Calculations on La4BiSbO4 (Cmmm) with MS-PBEl yield a ΔE$_{f}$ of -2.73 eV/atom.
Calculations on Y2CN2O2 (P-3m1) (-1.5% biaxial strain in the (0001) plane) with GGA-PBEsol yield a calculated smallest valence-to-conduction band gap at the same k-point of 4.020 eV.
Calculations on Ca2Rh3As (R-3m) (-0.5% biaxial strain in the (0001) plane) with HSE yield an electronic density of states near the Fermi level (within about 0.2 eV) of 0.368 states/eV per atom, a ΔE vs. the undeformed cell of 0.517 meV atom⁻¹ and a half-trace of the in-plane stress tensor (compression negative) of -1.101 GPa.
Calculations on PbCd$_{3}$Se$_{2}$S$_{2}$ (C2, monoclinic) with GGA-PBEsol (remark: without LO-TO splitting) yield a highest-frequency Γ mode without LO–TO splitting of 284 1/cm.
Calculations on Cd$_{2}$SSe (Pmc2$_{1}$, orthorhombic) with GGA-PBEsol yield a ΔE$_{f}$ of -0.60 eV/atom.
With r2SCAN-L, we obtain for Ge$_{5}$C (Imm2, orthorhombic) a ΔE$_{f}$ of 0.30 eV/atom.
With DFT-LDA, we obtain for SnCdSeTe (P4mm, tetragonal) a bulk modulus B$_{0}$ of 58 GPa.
Calculations on IrRh3 (Cmmm) with GGA-PBEsol yield an electronic density of states near the Fermi level (within about 0.2 eV) of 1.210 states/eV per atom, an average electron speed at the Fermi level of 5.261 10⁵ m/s, a directionally averaged bare plasma frequency of 9.609 eV and an orientation-averaged ρλ product of 3.548 10⁻¹⁶ Ω m².